First-principles data

1. tetragonal AlGa2ScN4 (P-4m2, No. 115): optB88-vdW volume 12.1 Å³ per atom
2. tetragonal NiPd2Sc3 (P4/mmm, No. 123), under uniaxial strain of -3% in the [110] direction, other dimensions fixed: DFT (LDA) density of states within about 0.2 eV of the Fermi level 0.630 states/eV per atom, uniaxial stress, positive in tension -6.218 GPa
3. tetragonal GaCdZnNaO4 (I-4, No. 82): DFT-PBEsol hole mass (harmonic mean over directions) 0.586 m_e, shear modulus (Hill average) 27.06 GPa, Young's modulus (Hill average) 74.17 GPa, highest zone-centre vibration of the computed cell 628.0 cm⁻¹, energy of mixing from NaCd2GaO4 and NaZn2GaO4 in the I-42m structure -6.41 meV/atom, Poisson's ratio (Hill average) 0.370
4. WAl3 (P4/mmm): DFT-r2SCAN (remark: doubtful) density of states within about 0.2 eV of the Fermi level 0.450 states/eV per atom, mean Fermi velocity 6.113 10⁵ m/s